Calculated properties

Calculations on an In vacancy with added H near the interface of amorphous HfO2 on amorphous In3GaZn2O8 (3.2 Å into the amorphous In3GaZn2O8 from interface 1) with hybrid DFT (HSE06) (remark: one site in one model; not checked against measurements) yield a hydrogen binding energy (positive when bound, relative to the free atom) for a charge-conserving reaction at q = -1 of 3.99 eV, a hydrogen binding energy (positive when bound, relative to the free atom) for a charge-conserving reaction at q = -2 of 5.07 eV, a dissociation energy for release of a free H atom, EF at midgap of a-In₃GaZn₂O₈ of 4.63 eV and a detachment energy of hydrogen as a free atom when the Fermi level lies at the conduction band edge of amorphous In₃GaZn₂O₈ of 4.18 eV.

With transition-state theory on r2SCAN on r2SCAN+rVV10 geometries, we obtain for one H2 molecule in SiO₂ in the amorphous state (remark: not checked against measurements; a learned potential made the glass; uncertain by an order of magnitude or more; in some cells one of the path's saddles is unconfirmed, so the barrier may be too low) a log₁₀[P/(mol m⁻¹ s⁻¹ Pa⁻¹)] for the dilute gas at 25 °C, 5-cell median of -20.6, a log₁₀[P/(mol m⁻¹ s⁻¹ Pa⁻¹)] for the dilute gas at 200 °C, 5-cell median of -17.8, a log₁₀[P/(mol m⁻¹ s⁻¹ Pa⁻¹)] for the dilute gas at 400 °C, 5-cell median of -16.3 and a log₁₀[P/(mol m⁻¹ s⁻¹ Pa⁻¹)] for the dilute gas at 900 °C, 5-cell median of -14.7.

Calculations on a Cl atom (bonded to 3 Mo of the surface) of adsorbed atomic Cl on pristine Mo(110) (adsorbed at a surface density of 0.89 × 10¹⁴ per cm²) with PBEsol ΔSCF on r2SCAN+rVV10 geometries yield a Cl 2p3/2 binding energy (referenced to the Fermi level, calibrated to one measured line) of 199.43 eV.

Calculations on the gas-phase oxidative addition IrCp(CO) + Si2H6 → Ir(SiH3)2Cp(CO) with PBE0-D3(BJ)//ωB97X-D3(BJ) (remark: the same calculation in ωB97M-V missed its lab check on transition metals' reaction enthalpies; strong spin-orbit coupling is left out) yield a 298 K reaction enthalpy of -344.9 kJ/mol.

Calculations on Sc adatom on a free-standing 1H-MoSe₂ monolayer containing a single top-layer Se vacancy (at the saddle point for penetration through the sheet) with r2SCAN+rVV10 yield a Δz from the sheet mid-plane (positive upward) of 0.56 Å, a Bader effective charge of Sc, positive for electron loss of 1.44 e, a Hirshfeld atomic spin moment, Sc of 0.21 μ_B, a N↑ − N↓ of 1 μ_B, a r_min(Sc–Se) of 2.48 Å and a r_min(Sc–Mo) of 2.50 Å.

With r2SCAN with a full core hole, we obtain for an O atom (of a hydroxyl; neighbours Zn at 2.08 Å (which has 5 O), Zn at 2.15 Å (5 O), In at 2.32 Å (6 O); H at 0.966 Å; 0.97 Å from the defect) at interstitial H (charge +1; as a hydroxyl; nearest metals Zn at 2.5 Å, Zn at 2.5 Å, Zn at 2.5 Å, In at 2.6 Å and Zn at 3.1 Å) in a-In–Ga–Zn–O with cation ratio In:Ga:Zn = 1:3:6 (remark: such values missed their lab check; a learned potential made the glass) an O K-edge XAS onset shift vs. the same atom in the defect-free structure of 1.69 eV and an O K-edge absorption centroid shift relative to the same atom without the defect of 0.87 eV.

Calculations on the reaction Ti(N(CH3)2)4* → Ti(CH3NCH2)(N(CH3)2)3* + H* on Si-terminated C54-TiSi2(111) with harmonic transition-state theory on RPBE//rev-vdW-DF2 (remark: the barrier may be too low, as DFT didn't follow the whole path; the reactant is unbound in this method, so this means little) yield a log10 of the forward rate constant in s⁻¹ at 200 °C of -1.0, a log10 of the forward rate constant in s⁻¹ at 300 °C of 1.3 and a log10 of the forward rate constant in s⁻¹ at 400 °C of 3.0.

With LAK ΔSCF on r2SCAN geometries, we obtain for an O atom (neighbours Zn at 2.03 Å (which has 4 O), In at 2.16 Å (5 O), In at 2.21 Å (5 O), In at 2.47 Å (6 O); 2.4 Å from the defect) at interstitial H (charge -1; as H on metal; nearest metals In at 1.8 Å, In at 1.9 Å, Zn at 2.9 Å, In at 3.0 Å and Zn at 3.4 Å) in amorphous ternary oxide containing indium and zinc in a mole ratio of 2 to 1 (remark: not checked against measurements; a learned potential made the glass; usually not the lowest form at this charge; without the cell's charged background, about 0.2 eV higher per unit of positive charge) an O 1s core-level shift (CLS) from the mean O binding energy in the pristine film of -0.11 eV.